Simulation summary

When K1 La1 O6 Zr2 (space group P4/mmm, tetragonal) (lattice parameters set to KLaTi2O6 values) is calculated with DFT-LDA, the mean distance to the closest neighbouring atom is 2.074 angstrom and the mean Zr-site bond distance (CN = 6) is 1.947 angstrom.

We ran r2SCAN meta-GGA on Ag5 O6 Pb2 (space group P-31m, trigonal) (under +6.75% shear between [0001] and [11-20]) and found that its mean distance to the closest neighbouring atom is 2.168 angstrom, its shortest O nearest-neighbour distance is 2.115 angstrom and its longest O bond length in the first coordination shell is 2.323 angstrom.

We ran DFT (PBE) on an isolated sheet of ordered Hf0.5Zr0.5Se2 (in-plane εxx = εyy = +2%) and found that its mean distance to the closest neighbouring atom is 2.703 angstrom, its height difference Δz between the highest and lowest atoms is 3.092 angstrom, its shortest Zr nearest-neighbour distance is 2.720 angstrom and its longest Zr bond length in the first coordination shell is 2.724 angstrom.

When Mo5 N6 W1 (space group P-3m1, trigonal) (under +4.5% shear between [0001] and [11-20]) is calculated with DFT (PBE), the mean distance to the closest neighbouring atom is 2.137 angstrom, the shortest W nearest-neighbour distance is 2.140 angstrom and the longest W bond length in the first coordination shell is 2.221 angstrom.